1. Mg2SSe (space group R-3m), +1% biaxial strain in the (0001) plane, other dimensions held: HSE06 theoretical band gap 2.89 eV
2. distrontium silicate (space group I4/mmm): PBEsol hole mass (harmonic mean over directions) 1.145 m_e, shear modulus (Hill average) 84.59 GPa, Young's modulus (Hill average) 211.1 GPa, elastic constant C11 230.4 GPa, elastic constant C12 93.64 GPa
3. Ag<sub>4</sub>Al (space group C2/m): TM density of states within about 0.2 eV of the Fermi level 0.288 states/eV per atom
4. TaNb<sub>5</sub>AsBi<sub>5</sub> (space group Imm2): r2SCAN density of states within about 0.4 eV of the Fermi level 0.390 states/eV per atom
5. K<sub>3</sub>NaN<sub>4</sub>F<sub>2</sub> (space group Cm): HSE06 theoretical band gap 0.00 eV
6. RbLi2AsBr6 (space group R-3): LDA hole mass (harmonic mean over directions) 2.504 m_e
7. Pt<sub>3</sub>Cd (space group P4/mmm), using the Pt<sub>3</sub>Au cell parameters: HSE06 density of states within about 0.2 eV of the Fermi level 0.635 states/eV per atom, mean Fermi velocity 5.948 10⁵ m/s
8. Au<sub>4</sub>BC (space group P4/mmm): HISS theoretical band gap 0.00 eV
9. ordered Si<sub>0.125</sub>Ge<sub>0.875</sub> (space group P-4m2), -3% [110] uniaxial strain, lateral dimensions fixed: Tersoff (force field) (remark: without LO-TO splitting) top optical phonon 445 cm⁻¹
10. Ag<sub>3</sub>ZnIn<sub>2</sub> (space group P4/mmm), using the Mg<sub>3</sub>ZnIn<sub>2</sub> cell parameters: r2SCAN theoretical band gap 0.00 eV
11. Li3BN2 (space group P42/mnm), at 10 GPa: PET-OMat-S (machine-learned potential) lowest optical phonon at the zone centre (negative if imaginary) 105.1 cm⁻¹
12. hafnium(IV) selenide (space group Pbca): MACE-MPA-0 (machine-learned potential) lowest optical phonon at the zone centre (negative if imaginary) 45.10 cm⁻¹
13. AlIn3NP3 (space group Cm), +1.2% shear strain between [100] and [010]: GFN1-xTB (tight binding) energy relative to the unstrained cell 0.228 meV/atom, shear stress 0.273 GPa
14. Ti<sub>4</sub>As<sub>4</sub>TeSe<sub>3</sub> (space group C2): PET-MAD-S 1.6 (machine-learned potential) bulk modulus 93 GPa
15. Na<sub>2</sub>LiGaI<sub>4</sub> (space group I4/mmm): LDA hole mass (harmonic mean over directions) 0.235 m_e, shear modulus (Hill average) 11.68 GPa, Young's modulus (Hill average) 29.95 GPa, elastic constant C11 51.34 GPa, elastic constant C12 6.89 GPa, elastic constant C13 9.34 GPa
16. CdGaSbSe (space group R3m): PBEsol shear modulus (Hill average) 23.55 GPa, Young's modulus (Hill average) 61.30 GPa, elastic constant C11 87.44 GPa, elastic constant C12 34.33 GPa, elastic constant C13 30.41 GPa, elastic constant C33 98.77 GPa
17. Mg<sub>3</sub>Zn<sub>4</sub>O<sub>7</sub> (space group R3m): r²SCAN+D3(BJ) mean electronic relative permittivity 3.614, long-wavelength refractive index (mean over directions) 1.901
18. TiMoGe<sub>2</sub>Si<sub>2</sub> (space group Amm2): r2SCAN lowest optical phonon at the zone centre (negative if imaginary) 136.9 cm⁻¹
19. In<sub>7</sub>PAs<sub>6</sub> (space group R3m), at a pressure of 4 GPa: r²SCAN+D3(BJ)-ATM theoretical band gap 0.55 eV
20. Na<sub>3</sub>LiZn<sub>2</sub>Ge<sub>2</sub>Se<sub>8</sub> (space group P1): PBEsol density 3.921 g/cm³, mean distance to the nearest neighbour 2.468 Å, lattice constant a 6.640 Å, lattice constant b 6.896 Å, lattice constant c 9.098 Å, mean distance from Li to its 4 nearest neighbours 2.670 Å
21. LaNiCuGa (space group R3m), +3% uniaxial strain along [1-100], other dimensions held: PBEsol lowest optical phonon at the zone centre (negative if imaginary) 81.66 cm⁻¹
22. SnHgBe<sub>2</sub>Te<sub>4</sub> (space group P3m1): LDA density of states within about 0.2 eV of the Fermi level 0.284 states/eV per atom
23. Sr<sub>2</sub>MnO<sub>2</sub>Cl<sub>2</sub> (space group I4/mmm), uniaxial strain ε = +1.6% along [001]: PBEsol lowest optical phonon at the zone centre (negative if imaginary) 84.08 cm⁻¹
24. Heusler MnPd2Ge (space group Fm-3m): HSE06 density of states within about 0.2 eV of the Fermi level 0.330 states/eV per atom, spin polarisation near the Fermi level -4.16 %, largest spin moment on one atom 4.426 μB